Calculated properties

Sr5Cr5O14 in R-3m, #166 by DFT (r2SCAN) -> volume 12.5 Å³ per atom
Zr5Sb3 in P6_3/mcm, #193, (0001) slab by DFT (r2SCAN) -> work function 3.24 eV
Mn11Sb8 in Pnma by DFT (r2SCAN) -> density 6.93 g/cm³, energy above competing phases 178 meV/atom, cohesive energy 2.97 eV/atom, states at Fermi level 0.47 per eV per atom
Cd2GeSiP4 in I-4, interstitial Fe by the study of a defect (r²SCAN, against HSE06's band edges) -> defect's formation energy in mid-gap, under the growth that favours it 2.63 eV, interstitial's formation energy in mid-gap, from its element 1.98 eV